First-principles data

Crystal & Symmetry & System & Theory & Remark & Result \\
\hline
CoCuAl & F-43m & - & SevenNet-l3i5 (machine-learned potential) & - & formation energy 0.1 eV atom⁻¹ \\
TiSiN2O & Cc, #9 & substitutional Cl impurity at the O site, 25% Cl doping & DFT (r2SCAN) & - & net spin magnetic moment per cell 1 Bohr magnetons; largest local magnetic moment (spin contribution) 0.396 Bohr magnetons \\
SnMoS4 & P-6m2, #187 & substitutional Sc impurity at the Sn site, -2% biaxial strain in the (0001) plane, 1/4 doping & PBE+D3(BJ) & - & calculated E_LUMO − E_HOMO 0.000 eV \\
InGaTe2 & P4/mmm & neutral In vacancy, 32-atom cell & DFT (r2SCAN) & - & density of states within about 0.4 eV of the Fermi energy 0.380 states/eV per atom \\
In3GaTe2Se2 & C2, #5 & - & MACE-MPA-0 (machine-learned potential) & - & formation energy -0.4 eV atom⁻¹ \\
Sc2GaAlO6 & R3, #146 & substitutional Sn impurity at the Al site, 1/4 substitution & DFT-PBEsol & - & calculated widest gap in the density of states around EF 3.146 eV; calculated E_LUMO − E_HOMO 0.000 eV \\
HfTi3N4 & R-3m, #166 & neutral missing Ti atom (site 2 of 2), 32-site supercell, all Δμ = 0 relative to the elemental phases & PET-MAD-S 1.6 (machine-learned potential) & - & formation energy 3.0 eV \\
Pd2Si & P-62m & - & LAK & - & density of states within about 0.4 eV of the Fermi energy 0.212 states/eV per atom \\
cerussite (PbCO3) & Pnma, #62 & (001) slab, film 17.1 angstroms in thickness & DFT-PBE & - & surface energy γ 0.2 J m⁻² \\
GaBNP & R3m, #160 & (11-20) slab, film 9.6 angstroms in thickness & PET-OMAD-S+D3(BJ) (machine-learned potential) & - & surface energy γ 1.9 J m⁻² \\
Ba2ScTaO6 & P4/mmm & - & DFT (LDA) & - & volume 13 Å3/atom \\
TaNbRe2Si8 & P-1, #2 & - & DFT-PBEsol & doubtful: it includes the strain energy of another functional's geometry & formation energy -0.5 eV atom⁻¹ \\
Na2ReBr6 & - & 2D sheet & DFT-PBEsol & - & largest local magnetic moment (spin contribution) 2.166 Bohr magnetons \\
LaYAl2O6 & R32, #155 & - & LAK & doubtful: the cell and its end members may not have kept one structure & enthalpy of mixing ΔH_mix from the R-3c end members YAlO3 and LaAlO3 19.67 meV per atom \\
Sc4AlN5 & I4/mmm, #139 & (110) slab, film 4.4 angstroms in thickness & DFT-PBEsol & - & calculated electronic band gap 0.7 eV \\
Sr2ZrSnO6 & I4/m & - & MS2 & doubtful: it includes the strain energy of another functional's geometry & enthalpy of mixing ΔH_mix from the I4/mcm end members SrSnO3 and SrZrO3 -17.70 meV per atom \\
Ga4Se3S & P3m1, #156 & substitutional Zn impurity at the Ga site (site 3 of 4), 1/16 substitution & PBE+D3 & doubtful & net spin magnetic moment per cell 0.500 Bohr magnetons; largest local magnetic moment (spin contribution) 0.027 Bohr magnetons \\
B2 CoGa & - & (110) slab, film 8.2 angstroms in thickness & r²SCAN+rVV10 & doubtful: it includes the strain energy of another functional's geometry & surface energy γ 2.0 J m⁻² \\
Fe2SeTe & P-6m2, #187 & (11-20) slab, film 7.8 angstroms in thickness & DFT-PBE & - & E_vac − EF 4.1 eV \\
CsNaH2O2 & Pm, #6 & - & DFT-PBE & - & cell parameter a 4.677 Å; length of lattice vector b 4.223 Å; c-axis length 6.447 Å \\
CdI2-type MgI2 & P-3m1, #164 & 2D sheet, 4-layer & PBE+D3(BJ) & - & energy of cleavage 0.2 J m⁻² \\
orthorhombic FeTe2 & - & (001) slab, film 3.9 angstroms in thickness & DFT-PBE & doubtful & mean nearest-neighbour (NN) spacing 2.412 Å; height difference between the highest and lowest nuclei in the film 2.577 Å; shortest nearest-neighbor distance 2.412 Å \\
ZrTiNi8As4 & Cmmm & - & PET-OMat-S (machine-learned potential) & - & arithmetic mean of the Voigt and Reuss shear moduli 60.19 GPa; polycrystalline Young's modulus (Hill) 161.5 GPa; highest Gamma-point phonon wavenumber of the calculated cell 309.2 cm⁻¹; enthalpy of mixing ΔH_mix from the P42/mnm end members ZrNi4As2 and TiNi4As2 -2.114 meV per atom; Voigt-Reuss-Hill Poisson ratio ν_VRH 0.342; longitudinal acoustic velocity (polycrystalline average) 5.526 km s⁻¹ \\
W4Se5Te3 & P3m1, #156 & substitutional Sb impurity at the Te site (site 2 of 3), 1/9 substitution & DFT (LDA) & - & calculated widest gap in the density of states around EF 0.361 eV; calculated E_LUMO − E_HOMO 0.000 eV \\
SnGeS4 & I-4, #82 & - & PET-OMat-S (machine-learned potential) & - & arithmetic mean of the Voigt and Reuss shear moduli 9.30 GPa; polycrystalline Young's modulus (Hill) 22.90 GPa; stiffness matrix element C11 27.62 GPa; stiffness matrix element C12 -0.97 GPa; stiffness matrix element C13 14.41 GPa; stiffness matrix element C33 25.98 GPa \\
CdZnS2 & R3m & (11-20) surface, 3.9 Å film & PBE+D3(BJ) & - & electron affinity 3.6 eV \\
SnP & I4mm, #107 & (110) slab, film 5.4 angstroms in thickness & PBEsol+D3 & - & E_vac − EF 4.7 eV \\
LiGeSiN3 & Cm & - & DFT-PBE & - & electron effective mass 0.41 m_e \\
α-MnTe & P6_3/mmc, #194 & neutral missing Te atom, 36-atom simulation cell, Mn-rich chemical potentials & DFT (r2SCAN) & doubtful: it includes the strain energy of another functional's geometry & formation energy 2.3 eV \\
In3Al5P8 & Cm, #8 & substitutional Hg impurity at the Al site (site 4 of 5), 1/10 substitution & DFT (r2SCAN) & doubtful: it includes the strain energy of another functional's geometry & substitution energy E_sub 2.6 eV \\
SrRu2As2 & I4/mmm & (100) surface, 6.3 Å film & DFT-PBEsol & - & mean nearest-neighbour (NN) spacing 2.560 Å; height difference between the highest and lowest nuclei in the film 4.322 Å; shortest nearest-neighbor distance 2.349 Å \\
Ti2HfCN2 & P3m1, #156 & - & DFT-PBEsol & - & formation energy -1.6 eV atom⁻¹ \\